[PBEsol] ScTiGe (P4/nmm): density of states within about 0.4 eV of the Fermi level = 0.892 states/eV per atom
[HSE06] Fe4CoNi11 (P4/mmm): density of states within about 0.4 eV of the Fermi level = 0.199 states/eV per atom, spin polarisation near the Fermi level = -12.59 %, largest spin moment on one atom = 3.488 μB
[PBEsol] Y3Au2Al (P4/mmm), neutral aluminum antisite on the gold site, supercell of 24 atoms: density of states within about 0.4 eV of the Fermi level = 0.648 states/eV per atom
[AM05] Ti3Nb2Al2C3 (R3m), substitutional zirconium on the niobium site (site 2 of 2), doped with 25% zirconium: density of states within about 0.4 eV of the Fermi level = 0.362 states/eV per atom
[r²SCAN] Ba5Ga2Sb (Fmmm), K substituting for Ba (4-fold site), 1 in 20: density of states within about 0.4 eV of the Fermi level = 0.871 states/eV per atom
[r²SCAN+rVV10] IrCo5Al2 (Amm2), neutral aluminum antisite on the iridium site, supercell of 32 atoms: density of states within about 0.4 eV of the Fermi level = 0.845 states/eV per atom, spin polarisation near the Fermi level = -63.63 %, net spin moment of the cell = 31.38 μB, largest spin moment on one atom = 1.732 μB
[vdW-DF3-opt1] RhPd2Cu5 (I4/mmm), neutral palladium monovacancy, supercell of 32 atoms: density of states within about 0.4 eV of the Fermi level = 0.930 states/eV per atom
[PBEsol] Ba3NiSb2O9 (P-3m1): density of states within about 0.4 eV of the Fermi level = 0.271 states/eV per atom, spin polarisation near the Fermi level = -69.00 %, largest spin moment on one atom = 1.572 μB
[r²SCAN] CaMgAl4 (F-43m), neutral magnesium antisite on the aluminum site, supercell of 48 atoms: density of states within about 0.4 eV of the Fermi level = 0.467 states/eV per atom
[v2-sregTM] Pu2Ir3Rh3B4 (P6/mmm), neutral boron monovacancy (next to 6 Ir), supercell of 24 atoms: density of states within about 0.4 eV of the Fermi level = 0.800 states/eV per atom, spin polarisation near the Fermi level = 66.19 %, net spin moment of the cell = 20.99 μB, largest spin moment on one atom = 5.221 μB
[vdW-DF3-opt1] Y5As3 (P-31m), substitutional silicon on the arsenic site, 1 in every 18 substituted: density of states within about 0.4 eV of the Fermi level = 0.736 states/eV per atom
[r²SCAN+SOC] Ca2Ru2O7 (I41/amd), Ta substituting for Ru, 1 in 8: density of states within about 0.4 eV of the Fermi level = 0.636 states/eV per atom
[r²SCAN] La3Rh7Au2 (C2/m), neutral Au vacancy, 36-atom cell: density of states within about 0.4 eV of the Fermi level = 0.772 states/eV per atom
[r²SCAN] Hf6VCN6 (I4/mmm): density of states within about 0.4 eV of the Fermi level = 0.365 states/eV per atom
[HSE06] ZrFe4Si2 (P42/mnm): density of states within about 0.4 eV of the Fermi level = 0.384 states/eV per atom, spin polarisation near the Fermi level = -19.56 %, largest spin moment on one atom = 3.014 μB
[HSE06] Sr2PtPd3Ga4 (P-4m2), Pb substituting for Ga (site 1 of 3), 1 in 16: density of states within about 0.4 eV of the Fermi level = 0.405 states/eV per atom
[PBEsol] Sr2CaAu4Ga3 (P-4m2): density of states within about 0.4 eV of the Fermi level = 0.487 states/eV per atom
[LDA] Sc4Cu3Ag3 (Amm2): density of states within about 0.4 eV of the Fermi level = 0.664 states/eV per atom, energy of mixing from Sc2Ag3 and Sc2Cu3 in the I4/mmm structure = 24.56 meV/atom
[r²SCAN+SOC] Au3Ag5In4 (P3m1): density of states within about 0.4 eV of the Fermi level = 0.290 states/eV per atom
[PBEsol] Cs2TaClBr5 (I4mm): density of states within about 0.4 eV of the Fermi level = 0.755 states/eV per atom
[vdW-DF2] Li2HgHF6 (C2/m): density of states within about 0.4 eV of the Fermi level = 0.229 states/eV per atom
[HSE06] Hf2Pd9Bi (P4/mmm), neutral palladium monovacancy (site 3 of 4), supercell of 24 atoms: density of states within about 0.4 eV of the Fermi level = 0.307 states/eV per atom
[vdW-DF3-opt2] Sc3C2 (R-3c): density of states within about 0.4 eV of the Fermi level = 0.674 states/eV per atom
[revTPSS] Co3Si (P63/mmc): density of states within about 0.4 eV of the Fermi level = 1.182 states/eV per atom
[rMS-RPBEl] TaMo2CN2 (P-6m2), neutral nitrogen monovacancy, supercell of 24 atoms: density of states within about 0.4 eV of the Fermi level = 0.348 states/eV per atom
[HSE06] Cu2GeSe3 (P31m), substitutional silicon on the germanium site, 1 in every 6 substituted: density of states within about 0.4 eV of the Fermi level = 0.189 states/eV per atom
[r²SCAN] AlB2-type CrB2, substitutional tin on the chromium site, doped with 25% tin: density of states within about 0.4 eV of the Fermi level = 0.331 states/eV per atom, spin polarisation near the Fermi level = 52.20 %, net spin moment of the cell = 7.301 μB, largest spin moment on one atom = 2.500 μB
[HSE06] Ca4MgAg (P4/mmm), Au substituting for Ag, 1 in 4: density of states within about 0.4 eV of the Fermi level = 0.732 states/eV per atom
[TASK] MnFe4Pd2Ni (P4/mmm): density of states within about 0.4 eV of the Fermi level = 0.573 states/eV per atom, spin polarisation near the Fermi level = -57.83 %, largest spin moment on one atom = 3.537 μB
[PBEsol] CrHfAs2 (P-3m1), V substituting for Hf, 1 in 8: density of states within about 0.4 eV of the Fermi level = 0.509 states/eV per atom, spin polarisation near the Fermi level = 0.91 %, net spin moment of the cell = 0.848 μB, largest spin moment on one atom = 2.532 μB
[r²SCAN] Y3PdNiCuAl3 (P3), neutral yttrium monovacancy, supercell of 27 atoms: density of states within about 0.4 eV of the Fermi level = 0.645 states/eV per atom
[PBEsol] WMn2 (P63/mmc): density of states within about 0.4 eV of the Fermi level = 1.253 states/eV per atom, shear modulus (Hill average) = 135.2 GPa, Young's modulus (Hill average) = 356.6 GPa, elastic constant C11 = 516.0 GPa, elastic constant C12 = 241.5 GPa, elastic constant C13 = 229.0 GPa